First-principles data

Mg2TiNbO5N in P1 was studied in HSE06, where its computed minimum direct band gap equals 4.39 eV and its computed energy gap including spin-orbit interaction equals 4.34 eV.

Within r2SCAN, tetragonal Mn2FeGe in P4/mmm, tetragonal is found to have a net magnetization μ₀M with unconstrained spin directions of 1.06 T and a ΔE = E(FM) − E(lowest order, noncollinear included) of 68 meV per magnetic atom.

Within r2SCAN, Al9P in Cmcm is found to have an E_f of -0.08 eV atom⁻¹.

orthorhombic K2AgVS4 in Fddd, orthorhombic was studied in HSE06, where its computed minimum direct band gap equals 2.48 eV, its ρ equals 2.80 g/cm3 and its formation energy with respect to competing phases equals -9 meV per atom.

tetragonal MnBe2Sb in P4/nmm, tetragonal was studied in r2SCAN+rVV10, where its computed band gap equals 0.00 eV.

Within r2SCAN, Y2MgCo5Ni4 in Cm is found to have a ρ of 7.30 g/cm3, a formation energy with respect to competing phases of 51 meV per atom, a cohesive energy of 4.51 eV atom⁻¹ and a N(E_F) of 0.83 per eV per atom.

triclinic CaPd5C3 in P1, triclinic was studied in r2SCAN, where its E_f equals -0.18 eV atom⁻¹.

orthorhombic NiGaSbS4 in Pmc21, orthorhombic was studied in r2SCAN+rVV10, where its computed band gap equals 0.49 eV.